tetragonal Mn₅PdPt₄ (space group P4/m) | r²SCAN | B0: 173 GPa
tetragonal Ca₃Fe₂C₂H (space group I4̄m2) | r²SCAN | atomic volume: 17.2 Å^3/atom
monoclinic Sr₃AlWN₅ (space group P2₁/c) | r²SCAN | density ρ: 5.10 g/cm^3 | decomposition energy (negative if stable): 191 meV/atom | cohesive energy: 5.17 eV/atom
MgAl6As4Te4 (space group F-43m) | HSE06 | magnetic moment: 0.00 μB per atom